Calculated properties

* an O dangling bond (backed by three Hf) with added H near the interface of amorphous HfO2 on monolayer MoS2, 1.5 Å into the amorphous HfO2 from interface 2: HISS (remark: one site in one model; shallow levels aren't counted; a lower structure may be missing) stable net charge for a Fermi energy anywhere between the band edges of the MoS2 monolayer 0.00 e